We ran r2SCAN+rVV10//rev-vdW-DF2 on Co(CO)3(NO)* → Co(CO)3* + NO* on the (110) face of CoAl, Al/Co-terminated, with 4.4 CH3 nm⁻² preadsorbed (surface cell area 0.91 nm²) (remark: the same calculation in rev-vdW-DF2 missed its lab check on clean surfaces' barriers; the layer rearranges into a higher form than its reference, and a lower one may exist; the barrier may be too high, as the path starts above the reactants' lowest state; the saddle has no imaginary mode on a rigid slab; the energy of spin polarization is rev-vdW-DF2's; the slab's lower magnetic state isn't used) and found that its activation energy from the adsorbed reactant is 0.84 eV.
We ran rev-vdW-DF2 on the reaction MoO2(acac)2* → MoO(acac)2* + O* on Mo(110) precovered with 9.1 NH per nm² (1.75 nm² cell, acac: acetylacetonate) (remark: this method missed its lab check on clean surfaces' barriers; the layer rearranges into a higher form than its reference, and a lower one may exist; the layer has a lower arrangement that the search missed; the barrier may be too high, as the path starts above the reactants' lowest state) and found that its activation energy from the adsorbed reactant is 2.36 eV.
When the reaction Ir(acac)(CO)2* → Ir(CO)2* + acac* on Ir(211) precovered with 1.6 acac per nm² (1.82 nm² cell, acac: acetylacetonate) is calculated with rev-vdW-DF2 (remark: this method missed its lab check on clean surfaces' barriers; the layer rearranges into a higher form than its reference, and a lower one may exist; the layer has a lower arrangement that the search missed; the barrier may be too high, as the path starts above the reactants' lowest state; the search may have missed a lower arrangement of the layer), the activation energy from the adsorbed reactant is 0.32 eV.
We ran rev-vdW-DF2 on the surface step cod* → cyclo[CH2CH2CHCHCH2CHCHCH]* + H* on Rh(100) (cod: 1,5-cyclooctadiene) (remark: this method missed its lab check) and found that its activation energy from the adsorbed reactant is 0.13 eV and its apparent activation barrier, referenced to the gas-phase reactant is -2.23 eV.
When the CH3CH2OH* → CH3CHOH* + H* step on the (0001) facet of Ru precovered with 0.6 p-cymene per nm² (1.59 nm² cell, cymene: p-cymene) is calculated with rev-vdW-DF2 (remark: this method missed its lab check on clean surfaces' barriers), the activation energy from the adsorbed reactant is 0.64 eV and the reverse barrier referenced to the products adsorbed separately is 0.78 eV.
We ran rev-vdW-DF2 on SiH2I2(ads) → SiHI2(ads) + H(ads) on Si-terminated IrSi(011), axes b < a < c, at an Si precoverage of 7.6 nm⁻² (surface cell area 1.57 nm²) (remark: this method missed its lab check on clean surfaces' barriers) and found that its activation energy from the adsorbed reactant is 0.14 eV, its reverse barrier referenced to the products adsorbed separately is 2.40 eV and its apparent activation barrier, referenced to the gas-phase reactant is -0.46 eV.
We ran optB88-vdW//rev-vdW-DF2 on the reaction cyclo[C(CH2CH3)(SiI)CHCHCHCH]* → cyclo[C(CH2CH3)(Si)CHCHCHCH]* + I* on Ni/Si-terminated NiSi(010) (axes b < a < c) (remark: the same calculation in rev-vdW-DF2 missed its lab check; the saddle has no imaginary mode on a rigid slab) and found that its activation energy from the adsorbed reactant is 0.01 eV.
When the reaction Al(hfac)* → Al* + hfac* on Al-terminated θ-CuAl2(001) precovered with 8.2 F per nm² (1.83 nm² cell, hfac: hexafluoroacetylacetonate) is calculated with rev-vdW-DF2 (remark: this method missed its lab check on clean surfaces' barriers; the surface itself rearranges; the barrier may be too high, as the path starts above the reactants' lowest state; the layer rearranges into a higher form than its reference, and a lower one may exist; may include a further rebuilding of the surface), the activation energy from the adsorbed reactant is 1.41 eV.
We ran optB88-vdW//rev-vdW-DF2 on the reaction Si2H6* → 2 SiH3* on Co/Si-terminated CoSi(100) precovered with 1.9 (EtCp) per nm² (1.56 nm² cell) (remark: the same calculation in rev-vdW-DF2 missed its lab check on clean surfaces' barriers; it may split as it lands; the barrier may be too high, as the path starts above the reactants' lowest state; a lower path, on which other bonds change too, may exist) and found that its activation energy from the adsorbed reactant is 1.28 eV.
We ran r2SCAN+rVV10//rev-vdW-DF2 on SiH2I2* → SiH2I* + I* on tetragonal MoSi2(112), Si-terminated, 9.7 CO nm⁻² precoverage (surface cell area 1.24 nm²) (remark: the same calculation in rev-vdW-DF2 missed its lab check on clean surfaces' barriers; the surface itself rearranges; the layer rearranges into a lower form than its reference; an adsorbed state may be short-lived; the layer has a lower arrangement that the search missed; the barrier may be too high, as the path starts above the reactants' lowest state; counts from the reactant's rearranged layer; the top may be too high, as its layer is in a higher form than the reactant's; may include a further rebuilding of the surface) and found that its activation energy from the adsorbed reactant is 2.27 eV.
When the reaction HfH(NH2)CpCl* → Hf(NH2)CpCl* + H* on Hf/N-terminated HfN(100) is calculated with rev-vdW-DF2 (remark: this method missed its lab check), the activation energy from the adsorbed reactant is 0.98 eV.
When the dissociation step *CH3CCH → *CH3C + *CH on the (110) facet of CoSi2 terminated by both Co and Si is calculated with rev-vdW-DF2 (remark: this method missed its lab check), the activation energy from the adsorbed reactant is 1.80 eV and the apparent activation barrier, referenced to the gas-phase reactant is -0.72 eV.